{"compound": "cubic Mo", "space_group": "Im-3m, No. 229", "system": "cleavage along a (100) plane doped with Pb at Mo sites, 2.52 Pb atoms/nm² (1 per 4 primitive surface cells), charge-neutral supercell, cleaved between atomic layers 1.58 Å apart", "method": "r2SCAN+rVV10 on r2SCAN geometries", "remark": "not checked against measurements; r2SCAN probably overstates the clean faces' magnetism", "Griffith work of fracture after relaxation (both fracture surfaces together) [J/m2]": 5.77}
{"compound": "orthorhombic TiSi2", "space_group": "Fddd, No. 70", "system": "cleavage along the (111) plane, C54 crystal, b axis shortest and c longest, split between planes spaced 0.93 Å to give two silicon-terminated surfaces", "method": "r2SCAN", "remark": "r2SCAN probably overstates the clean faces' magnetism", "maximum atomic moment m_max at a rigid cleavage opening of 2.6 Å [μ_B]": 0.20, "maximum atomic moment m_max at a rigid cleavage opening of 3.6 Å [μ_B]": 0.27, "largest local moment μ_max in the unrelaxed, widely separated halves [μ_B]": 0.30}
{"compound": "elementary step Ru(acac)2(CO)2* → Ru(acac)2(CO)* + CO* on Ru(0001) with 7.5 O nm⁻² preadsorbed", "system": "1.59 nm² cell, acac: acetylacetonate", "method": "harmonic transition-state theory on RPBE//rev-vdW-DF2", "remark": "may be too fast, as any rise to the separated fragments isn't counted; the reactant is unbound in this method, so this means little", "200 °C forward rate constant, log10(k/s⁻¹)": 8.2, "300 °C forward rate constant, log10(k/s⁻¹)": 9.0, "400 °C forward rate constant, log10(k/s⁻¹)": 9.6}
{"compound": "Mg on Ga's site with added H near the interface of SiO2 on the polar faces of GaN", "system": "3.5 Å into the GaN from interface 1, the Ga face, (0001), of GaN against SiO2", "method": "HSE06", "remark": "one site in one model; not checked against measurements", "E_pass (vs. H2 molecules, EF at GaN midgap, exothermic if negative) [eV]": -0.16}
{"compound": "extra Br atom at the dangling bond of a C atom bound to three Si atoms near the interface of SiO2 on the (0001) and (000-1) faces of 4H-SiC", "system": "depth 0.9 Å in the 4H-SiC, SiO2 on C-face (000-1), interface 2", "method": "HISS", "remark": "one site in one model; the site was built around H, so may be tight; a lower structure may be missing; its depth differs with its charge; not checked against measurements", "passivation reaction energy referenced to Br2 molecules, with the Fermi level at midgap of 4H-SiC (negative = exothermic) [eV]": -0.33, "energy of passivation by HBr with release of 1/2 H2 (exothermic if negative), Fermi level at mid-gap of 4H-SiC [eV]": 0.23}
{"compound": "amorphous SiO2 with 4.1 OH/nm²", "system": "band of the O-H stretch of OH bonded to Si (2 modes per cell) at the reacting site before the step O-H* + SiMe3(NC4H8) → O-SiMe2(NC4H8)* + CH4, cell covering 1.5 square nanometres", "method": "rev-vdW-DF2", "remark": "such values missed their lab check in r2SCAN+rVV10; one small patch, and a learned potential made the glass", "harmonic band position averaged over modes with intensities as weights [cm⁻¹]": 3717}
{"compound": "O vacancy with added H near the amorphous Al2O3/amorphous SiO2 interface", "system": "0.5 Å deep in a-SiO2, measured from interface 1", "method": "HSE06", "remark": "one site in one model", "net spin magnetic moment in charge state -1 [μ_B]": 0.00, "H–Si bond length, the shortest bond of the H atom, in charge state -1 [Å]": 1.448, "IAO partial charge on H (charge state -1) [e]": -0.12}
{"compound": "GaAs", "system": "substitutional Ta on the Ga site (TaGa), net charge +2 e", "method": "r2SCAN", "⟨q_Bader⟩ over 4 As atoms at 2.5 Å from the defect centre [e]": -0.81, "⟨q_Bader⟩ over 12 Ga atoms at 4.1 Å from the defect centre [e]": 0.67}
{"compound": "NH2/NH-terminated amorphous Si3N4 after structural rearrangement", "system": "one impact of a neutral 25 eV He atom, normal incidence (θ = 0°), target point 0.1 Å from the highest Si atom, passing 0.60 Å from H 0.7 Å above the top and 0.66 Å from N at top level, slab held at 0 K, depth below the uppermost host atom (negative values above it)", "method": "r2SCAN molecular dynamics", "remark": "one trajectory, not a mean; a learned potential made the glass", "E_kin,slab(t = 0.4 fs) [eV]": 0.00, "E_kin,slab(t = 2.2 fs) [eV]": 0.00, "E_kin,slab(t = 4.1 fs) [eV]": 0.00, "E_kin,slab(t = 6 fs) [eV]": 0.08, "E_kin,slab(t = 8.2 fs) [eV]": 2.25, "E_kin,slab(t = 8.8 fs) [eV]": 3.47}
{"compound": "interstitial O atom in the vicinity of the a-HfO2/a-InGaZnO4 interface", "system": "0.8 Å into the amorphous InGaZnO4 from interface 2, bonded to 1 Hf + 1 In + 1 O at charge +1, bonded to 1 Ga + 2 Hf at charge -2", "method": "TASK", "remark": "one site in one model; the glass itself may hold the carrier; the same calculation in HSE06 missed its lab check", "+1/0 trap level above the valence band edge of amorphous InGaZnO4 [eV]": 0.79}
{"compound": "product complex for the gas-phase abstraction reaction WBr5 + GeH3 → WBr4 + GeH3Br", "system": "spin multiplicity 3", "method": "r2SCAN-D4//ωB97X-D3(BJ)", "remark": "not checked against measurements; strong spin-orbit coupling is left out", "enthalpy at 298 K with respect to the infinitely separated reactants [kJ/mol]": -170.6}
{"compound": "Al diffusion along the coincidence interface of Cu(111) with bcc Ta(110)", "system": "surface cell ratio 14:10, misorientation 10.2°, Ta strain ε1 = 3.1%, ε2 = -2.7%", "method": "RPBE", "remark": "the same calculation in r2SCAN missed its lab check; an idealized interface", "E(substitutional Al) − E(most stable Al state there) [eV]": 0.00, "ΔE(Al_Cu–V_Cu) vs. the lowest-energy Al configuration there [eV]": 0.53}
{"compound": "4H-SiC", "system": "substitutional Cl on the C site (ClC), polytype 4H, hexagonal C lattice position, uncharged, 1 unpaired e⁻, defects at 1E20/cm³, mean over directions", "method": "PBEsol (partly with r2SCAN force constants) + T-matrix and Boltzmann transport", "remark": "the same calculation in r2SCAN missed its lab check; leaves out scattering by the defect's spin or reorientation; from a small supercell, whose images affect the defect strongly", "decrease in the lattice contribution to the thermal conductivity at 300 K [%]": 55, "300 K thermal resistivity rise due to defects [m K/kW]": 2.9}
{"compound": "fluorinated monoclinic HfO2(-111) surface at a F coverage of 18.3 nm⁻²", "system": "reaction Hf* + 4 F* + en(g) → Hf vacancy + HfF4(en)(g) (en = ethylenediamine) at a top Hf atom (originally bonded to 6 F; already out on the surface, 6.3 Å from its lattice site), reconstructed surface, 1.31 nm² cell", "method": "ωB97M-V//r2SCAN+rVV10", "remark": "not checked against measurements; the surface has many rebuilt forms, and lower ones may exist; the surface is metastable, as it has a lower form", "energy change of the overall reaction per etched atom [eV]": 0.56}
{"compound": "BN", "space_group": "F-43m", "system": "C on B's site next to interstitial H, charge -2, C1 but nearly Cs symmetry, local vibrational mode: the highest of 3, mainly a stretch of C-H", "method": "HSE06 at r2SCAN's lattice", "harmonic wavenumber ν̃ [cm⁻¹]": 3541}
{"compound": "cubic Ni3Si", "space_group": "Pm-3m, No. 221", "system": "substitutional La on the Si site (LaSi), element-rich limits at μi = μi(pure element) or where a vacancy formation energy reaches zero, other compounds neglected", "method": "optB86b-vdW on r2SCAN geometries", "remark": "not checked against measurements", "solution energy of La under Ni-rich conditions, relative to bulk La [eV]": 1.10, "solution energy of La under Si-rich conditions, relative to bulk La [eV]": 2.91}
{"compound": "interstitial O near the interface of monoclinic HfO2(001) on amorphous SiO2", "system": "6.3 Å into the monoclinic HfO2 from interface 1, bonded to 3 Hf + 1 O at charge +2, bonded to 3 Hf at charge -2, Fermi level at the VBM of monoclinic HfO2, against O2 molecules", "method": "r2SCAN", "remark": "one site in one model; not checked against measurements", "E_form(q = +2) [eV]": 0.30, "E_form(q = +1) [eV]": 1.08, "E_form(q = 0) [eV]": 1.59, "E_form(q = -1) [eV]": 3.22}
{"compound": "substrate-free HfO2 film 6 cation layers thick, cut parallel to the (101) plane of the tetragonal P42/nmc crystal", "system": "indexed on a 3.6 × 3.6 × 5.2 Å cell, 2 H2O adsorbed on each face, 2 Y substituting for Hf and 1 O vacancy per 45 Å² cell, dopants in the central layers", "method": "r2SCAN+rVV10", "remark": "not checked against measurements; the doped film is only metastable", "E_sol vs. Y2O3 (bixbyite, consumed) and HfO2 (monoclinic, released) [eV per Y]": -0.381}
{"compound": "Ir substituting for one Rh atom at a depth of 0.2 Å in Al/Rh-terminated RhAl(110)", "method": "r2SCAN+rVV10 on rescaled rev-vdW-DF2 geometries", "remark": "the same calculation in rev-vdW-DF2 missed its lab check on pure metals; reference state: run without spin, though it may be magnetic", "segregation energy E_seg with respect to the same type of site at a depth of 4.3 Å (negative if this site is favoured) [eV]": 0.00}
{"compound": "bare RuAl(110)", "system": "C atom (bonded to 2 C, and to Ru of the surface) of intact adsorbed dicobalt hexacarbonyl tert-butylacetylene, coverage 1.00 per nm²", "method": "RPBE ΔSCF on r2SCAN+rVV10 geometries", "remark": "its lab check passed, but had no case like this; partly dissociated, with a bond stretched by over 18%; at best metastable, as a reacted form is lower", "EB(C 1s) (EF = 0, calibrated to one experimental line) [eV]": 283.75}
{"compound": "wurtzite Al0.67Sc0.33N(0001) film sandwiched between Ti-terminated TiN(111) electrodes under short-circuit conditions", "system": "8 cation planes thick, ordered alloy with zigzag chains of the rarer cation, rock-salt TiN strained to fit the film, abrupt single-domain model, with 1/3 N removed and 1/3 O added for each outermost cation at its top interface, polarized toward the top interface", "method": "r2SCAN+rVV10", "remark": "not checked against measurements; the electrode is strained by up to 5.6%", "out-of-plane polarization ratio P_mid-film/P_bulk [%]": 101}
{"compound": "clean Cu(111)", "system": "surface Cu atom (bonded to 9 Cu, and to C of the adsorbate; 0.1 Å above the adsorbate-free surface's top heavy atom; one of 6 alike) beside the adsorbed product of the step AlMe2* → AlMe* + Me* (earlier: AlMe3 monomer dissociates at its bond to Me), at a coverage of 1.14/nm²", "method": "r2SCAN+rVV10", "remark": "the product may have lower forms", "shortest Cu-Cu bond distance [Å]": 2.50, "largest bonded Cu–Cu distance [Å]": 2.56, "length of the Cu-C bond to the adsorbed species [Å]": 2.21}
{"compound": "GaN", "system": "Fe-Mg pair (FeGa–MgGa), charge 0, spin 2, about Cs symmetry, nucleus: Mg with 4 N at 2.02 to 2.14 Å, part of the defect, 3.15 Å from the atom with the most spin", "method": "r2SCAN on HSE06 geometries", "remark": "the isotropic part lacks core polarization", "isotropic part of the ²⁵Mg hyperfine tensor [MHz]": -0.66, "axial component b of the ²⁵Mg hyperfine tensor (A∥ = A_iso + 2b) [MHz]": -0.12}
{"compound": "bixbyite In2O3", "space_group": "Ia-3", "system": "Ga on In's site next to N on O's site, in its lowest form at each charge", "method": "DD-r2SCAN", "remark": "the supercell may bias an open shell's anisotropy; not checked against measurements", "min. slope of formation energy vs. (001) biaxial tensile strain across orientational variants of the defect, charge 0 [meV/%]": 32, "(dE_f/dε_∥)_max over orientations, (001) biaxial strain, tension positive, q = 0 [meV/%]": 100, "minimum ∂E_form/∂ε over orientations, uniaxial tension along [110] with lateral relaxation, charge state 0 [meV/%]": -5, "strain sensitivity of the defect formation energy under [110] uniaxial tensile stress, signed maximum over orientations (q = 0) [meV/%]": 34}
{"compound": "AlN", "system": "B-H pair (B(Al)–H(i)), charge state 0, total spin 1/2, point group approx. Cs", "method": "DD-PBE0 on HSE06 geometries", "remark": "this charge is never the stable one", "sum of Al atomic spin populations [electrons]": 0.23, "sum of B atomic spin populations [electrons]": 0.49, "sum of H atomic spin populations [electrons]": 0.03, "sum of N atomic spin populations [electrons]": 0.25}
{"compound": "hydroxylated (111) surface of bixbyite-type Y2O3 with a bridging OH coverage of 3.1 nm⁻²", "system": "Ti atom (in Cl3Ti; bonded to 3 Cl, and to 2 O of the surface) of the adsorbed product of the step O-H* + TiCl4 → O-TiCl3* + HCl, at a coverage of 0.52/nm²", "method": "r2SCAN on r2SCAN+rVV10 geometries", "remark": "the product may have lower forms; less sure, as electrons probably drifted into a level that the hole pulls down", "final-state partial charge on Ti from Bader analysis, including the charge of the core hole [e]": 1.85, "adsorbate's uptake of Bader electrons in response to core ionisation (overstates the charge transfer)": 0.77}
{"compound": "12.5 cat% Ce-doped t-ZrO2 (P42/nmc) with dopants filling, one after another, neighboring cation layers normal to the polar-phase a axis", "system": "σ = 0, Zr28Ce4O64 supercell", "method": "HSE06", "remark": "not checked against measurements", "calculated VBM–CBM gap (counting any defect levels) [eV]": 4.2}
{"compound": "gaseous NbH(CO)4", "method": "ωB97M-V//ωB97X-D3(BJ)", "spin multiplicity M of the ground electronic state": 1}
{"compound": "amorphous In-Ga-O with In:Ga = 1:5", "system": "O atom (bonded to 3 Ga; 1.62 Å from the defect) at an O vacancy holding two H (charge +2; as one H on metal and a hydroxyl; the missing O was bonded to 1 In and 2 Ga; nearest metals Ga at 1.8 Å, Ga at 1.9 Å, In at 2.5 Å, Ga at 3.2 Å and Ga at 3.6 Å)", "method": "LAK on r2SCAN geometries", "remark": "such values missed their lab check; a learned potential made the glass", "C_Q(¹⁷O) [MHz]": 2.60}
{"compound": "clean W(110)", "system": "N atom (bonded to 2 C and Ti, and to W of the surface; one of 3 alike) of intact adsorbed Ti(NMe2)4, at a coverage of 0.88/nm²", "method": "r2SCAN+rVV10", "remark": "at best metastable, as a reacted form is lower", "bonded N–C distance [Å]": 1.47, "bonded N–Ti distance [Å]": 2.07, "d(N–W_surf) [Å]": 2.24, "height above the topmost non-hydrogen atom of the adsorbate-free surface [Å]": 2.4}
{"compound": "clean Au(111)", "system": "ordered monolayer of the carboxylic acid C12H24O2 (R-COOH → RCOO* + ½ H2, R = undecyl), 3.92 molecules/nm², 2 per cell", "method": "optB88-vdW on rev-vdW-DF2 geometries", "remark": "this kind of calculation missed its lab check; such changes were mostly too negative; noisy by about 0.05 eV; without the herringbone reconstruction", "work function change upon coating [eV]": -0.60}
{"compound": "amorphous In-Ga-O with In:Ga = 1:1", "system": "O atom (neighbours Ga at 1.92 Å (which has 5 O), In at 2.11 Å (5 O), In at 2.23 Å (6 O), In at 2.40 Å (4 O); 2.73 Å from the defect) at an O vacancy (charge 0; the missing O was bonded to 2 In and 1 Ga; nearest metals Ga at 1.6 Å, In at 2.0 Å, In at 2.3 Å, In at 3.6 Å and In at 3.7 Å), broadened by 1 eV, energy scale aligned to the experimental peak of ZnO", "method": "r2SCAN with a full core hole", "remark": "not checked against measurements; a learned potential made the glass", "σ_peak (O K-edge absorption, 1st of 2 peaks) [Mb]": 1.04, "X-ray absorption cross-section σ at the 2nd of 2 O K-edge peaks [Mb]": 0.67}